1. HfZrO4 [Pc, #7], La_Hf-Ta_Hf associate, polar orthorhombic phase, Hf and Zr in alternate (001) planes, charge +1, spin 1/2, about C1 symmetry, nucleus: Hf with 7 O at 2.03 to 2.26 Å, 2.1 Å from the atom with the most spin: HSE06 (remark: a lower, rearranged state exists; the isotropic part lacks core polarization) isotropic hyperfine coupling constant of ¹⁷⁷Hf -25.6 MHz, dipolar ¹⁷⁷Hf hyperfine coupling constant T (A∥ = a_iso + 2T) -0.90 MHz
2. reaction AlCpI2* → AlI2* + (Cp)* on Al-terminated Ni2Al3(10-11): harmonic transition-state theory on optB88-vdW//rev-vdW-DF2 (remark: the same calculation in rev-vdW-DF2 missed its lab check on barriers; an adsorbate's ring lies on the surface, and has nearly left its metal) lg(k_fwd/s⁻¹) at 200 °C 6.5, lg(k_fwd/s⁻¹) at 300 °C 7.7, lg(k_fwd/s⁻¹) at 400 °C 8.5